Computed values

Boltzmann equation in the hybrid HSE06 run on ZnSnNb2O8 (C2/c), temperature: 300, grain: 20 finished: mean lattice thermal conductivity at 300 K by the Boltzmann equation in HSE06 = 4.48 W/(m K), lattice thermal conductivity in its worst direction at 300 K by the Boltzmann equation in HSE06 = 3.09 W/(m K), ratio of the best direction's lattice thermal conductivity to the worst's at 300 K by the Boltzmann equation in HSE06 = 1.99, mean width of the phonons, as a share of their frequency, at 300 K by the Boltzmann equation in HSE06 = 2.25 %, share of the lattice thermal conductivity that is tunnelling between modes at 300 K by the Boltzmann equation in HSE06 = 14.43 %, mean lattice thermal conductivity in HSE06 at 300 K in grains of 20 nm = 2.56 W/(m K)
Boltzmann equation in the hybrid HSE06 run on AlZnGd₃S₇ (#173), temperature: 300 (remark: without scattering by spins) finished: mean lattice thermal conductivity at 300 K by the Boltzmann equation in HSE06 = 0.86 W/(m K), lattice thermal conductivity in its worst direction at 300 K by the Boltzmann equation in HSE06 = 0.69 W/(m K), ratio of the best direction's lattice thermal conductivity to the worst's at 300 K by the Boltzmann equation in HSE06 = 1.72
Boltzmann equation in the hybrid HSE06 run on SrZnFe(PO4)2 (P-1), temperature: 300 (remark: without scattering by spins) finished: mean lattice thermal conductivity at 300 K by the Boltzmann equation in HSE06 = 2.12 W/(m K), lattice thermal conductivity in its worst direction at 300 K by the Boltzmann equation in HSE06 = 1.77 W/(m K), ratio of the best direction's lattice thermal conductivity to the worst's at 300 K by the Boltzmann equation in HSE06 = 1.37
Boltzmann equation in the hybrid HSE06 run on ScIn3S6 (R3), temperature: 300 finished: mean lattice thermal conductivity at 300 K by the Boltzmann equation in HSE06 = 2.58 W/(m K), lattice thermal conductivity in its worst direction at 300 K by the Boltzmann equation in HSE06 = 2.43 W/(m K), ratio of the best direction's lattice thermal conductivity to the worst's at 300 K by the Boltzmann equation in HSE06 = 1.18, mean width of the phonons, as a share of their frequency, at 300 K by the Boltzmann equation in HSE06 = 3.30 %, share of the lattice thermal conductivity that is tunnelling between modes at 300 K by the Boltzmann equation in HSE06 = 10.00 %
Boltzmann equation in the hybrid HSE06 run on half-Heusler IrZrAs (#216), temperature: 300 finished: mean lattice thermal conductivity at 300 K by the Boltzmann equation in HSE06 = 15.74 W/(m K), lattice thermal conductivity in its worst direction at 300 K by the Boltzmann equation in HSE06 = 15.74 W/(m K), ratio of the best direction's lattice thermal conductivity to the worst's at 300 K by the Boltzmann equation in HSE06 = 1.00, mean width of the phonons, as a share of their frequency, at 300 K by the Boltzmann equation in HSE06 = 0.45 %, share of the lattice thermal conductivity that is tunnelling between modes at 300 K by the Boltzmann equation in HSE06 = 0.47 %
Boltzmann equation in the hybrid HSE06+D3 run on Sc₂GeTe₄ (#166), temperature: 300 (remark: relaxed again to a volume 10% smaller than its try's) finished: mean lattice thermal conductivity at 300 K by the Boltzmann equation in HSE06 = 3.26 W/(m K), lattice thermal conductivity in HSE06 at 300 K in the worst direction = 1.69 W/(m K), ratio of the best direction's lattice thermal conductivity to the worst's at 300 K by the Boltzmann equation in HSE06 = 2.39, mean width of the phonons, as a share of their frequency, at 300 K by the Boltzmann equation in HSE06 = 1.64 %, share of the lattice thermal conductivity that is tunnelling between modes at 300 K by the Boltzmann equation in HSE06 = 4.37 %
Boltzmann equation in the hybrid HSE06 run on MgGaTi(PO4)3 (R3c), temperature: 300 finished: mean lattice thermal conductivity at 300 K by the Boltzmann equation in HSE06 = 3.65 W/(m K), lattice thermal conductivity in its worst direction at 300 K by the Boltzmann equation in HSE06 = 3.31 W/(m K), ratio of the best direction's lattice thermal conductivity to the worst's at 300 K by the Boltzmann equation in HSE06 = 1.15, mean width of the phonons, as a share of their frequency, at 300 K by the Boltzmann equation in HSE06 = 2.48 %, share of the lattice thermal conductivity that is tunnelling between modes at 300 K by the Boltzmann equation in HSE06 = 19.45 %
Boltzmann equation in the hybrid HSE06 run on AlIn₃P₄ (#121), temperature: 300, grain: 20 finished: mean lattice thermal conductivity at 300 K by the Boltzmann equation in HSE06 = 38.52 W/(m K), lattice thermal conductivity in its worst direction at 300 K by the Boltzmann equation in HSE06 = 36.72 W/(m K), ratio of the best direction's lattice thermal conductivity to the worst's at 300 K by the Boltzmann equation in HSE06 = 1.07, mean width of the phonons, as a share of their frequency, at 300 K by the Boltzmann equation in HSE06 = 0.54 %, share of the lattice thermal conductivity that is tunnelling between modes at 300 K by the Boltzmann equation in HSE06 = 0.13 %, mean lattice thermal conductivity in HSE06 at 300 K in grains of 20 nm = 2.79 W/(m K)
Boltzmann equation in the hybrid HSE06 run on AgCuHgGeSe4 (I-4), temperature: 300 finished: mean lattice thermal conductivity at 300 K by the Boltzmann equation in HSE06 = 0.81 W/(m K), lattice thermal conductivity in its worst direction at 300 K by the Boltzmann equation in HSE06 = 0.80 W/(m K), ratio of the best direction's lattice thermal conductivity to the worst's at 300 K by the Boltzmann equation in HSE06 = 1.01, mean width of the phonons, as a share of their frequency, at 300 K by the Boltzmann equation in HSE06 = 6.10 %, share of the lattice thermal conductivity that is tunnelling between modes at 300 K by the Boltzmann equation in HSE06 = 13.00 %
Boltzmann equation in the hybrid HSE06 run on SrCu2O2 (I41/amd), temperature: 300 finished: mean lattice thermal conductivity at 300 K by the Boltzmann equation in HSE06 = 2.30 W/(m K), lattice thermal conductivity in its worst direction at 300 K by the Boltzmann equation in HSE06 = 2.22 W/(m K), ratio of the best direction's lattice thermal conductivity to the worst's at 300 K by the Boltzmann equation in HSE06 = 1.10, mean width of the phonons, as a share of their frequency, at 300 K by the Boltzmann equation in HSE06 = 7.57 %, share of the lattice thermal conductivity that is tunnelling between modes at 300 K by the Boltzmann equation in HSE06 = 15.32 %
Boltzmann equation in the hybrid HSE06 run on AlVO4 (P-1), temperature: 300 finished: mean lattice thermal conductivity at 300 K by the Boltzmann equation in HSE06 = 8.43 W/(m K), lattice thermal conductivity in its worst direction at 300 K by the Boltzmann equation in HSE06 = 7.10 W/(m K), ratio of the best direction's lattice thermal conductivity to the worst's at 300 K by the Boltzmann equation in HSE06 = 1.37, mean width of the phonons, as a share of their frequency, at 300 K by the Boltzmann equation in HSE06 = 1.26 %, share of the lattice thermal conductivity that is tunnelling between modes at 300 K by the Boltzmann equation in HSE06 = 7.75 %
Boltzmann equation in the hybrid HSE06 run on Lu2O2(CN2) (P-3m1), temperature: 300 finished: mean lattice thermal conductivity at 300 K by the Boltzmann equation in HSE06 = 6.39 W/(m K), lattice thermal conductivity in its worst direction at 300 K by the Boltzmann equation in HSE06 = 5.48 W/(m K), ratio of the best direction's lattice thermal conductivity to the worst's at 300 K by the Boltzmann equation in HSE06 = 1.25, mean width of the phonons, as a share of their frequency, at 300 K by the Boltzmann equation in HSE06 = 2.14 %, share of the lattice thermal conductivity that is tunnelling between modes at 300 K by the Boltzmann equation in HSE06 = 3.01 %
Boltzmann equation in the hybrid HSE06 run on AgGaTe2 (I-42d), temperature: 300 finished: mean lattice thermal conductivity at 300 K by the Boltzmann equation in HSE06 = 2.10 W/(m K), lattice thermal conductivity in its worst direction at 300 K by the Boltzmann equation in HSE06 = 2.08 W/(m K), ratio of the best direction's lattice thermal conductivity to the worst's at 300 K by the Boltzmann equation in HSE06 = 1.02, mean width of the phonons, as a share of their frequency, at 300 K by the Boltzmann equation in HSE06 = 2.59 % [measured: thermal conductivity = 1 W/(m K) (chalcopyrite, 300 K)]
Boltzmann equation in the hybrid HSE06 run on BeLiAs (#129), temperature: 300 finished: mean lattice thermal conductivity at 300 K by the Boltzmann equation in HSE06 = 8.81 W/(m K), lattice thermal conductivity in its worst direction at 300 K by the Boltzmann equation in HSE06 = 5.11 W/(m K), ratio of the best direction's lattice thermal conductivity to the worst's at 300 K by the Boltzmann equation in HSE06 = 2.08, mean width of the phonons, as a share of their frequency, at 300 K by the Boltzmann equation in HSE06 = 2.82 %, share of the lattice thermal conductivity that is tunnelling between modes at 300 K by the Boltzmann equation in HSE06 = 1.76 %
Boltzmann equation in the hybrid HSE06 run on Ag2HgSnTe4 (I-4), temperature: 300 finished: mean lattice thermal conductivity at 300 K by the Boltzmann equation in HSE06 = 1.07 W/(m K), lattice thermal conductivity in its worst direction at 300 K by the Boltzmann equation in HSE06 = 1.06 W/(m K), ratio of the best direction's lattice thermal conductivity to the worst's at 300 K by the Boltzmann equation in HSE06 = 1.05, mean width of the phonons, as a share of their frequency, at 300 K by the Boltzmann equation in HSE06 = 6.12 %, share of the lattice thermal conductivity that is tunnelling between modes at 300 K by the Boltzmann equation in HSE06 = 7.17 %
Boltzmann equation in the hybrid HSE06 run on Sn₃Zn₂O₈ (#12), temperature: 300 finished: mean lattice thermal conductivity at 300 K by the Boltzmann equation in HSE06 = 18.96 W/(m K), lattice thermal conductivity in its worst direction at 300 K by the Boltzmann equation in HSE06 = 10.51 W/(m K), ratio of the best direction's lattice thermal conductivity to the worst's at 300 K by the Boltzmann equation in HSE06 = 2.32, mean width of the phonons, as a share of their frequency, at 300 K by the Boltzmann equation in HSE06 = 1.28 %, share of the lattice thermal conductivity that is tunnelling between modes at 300 K by the Boltzmann equation in HSE06 = 1.43 %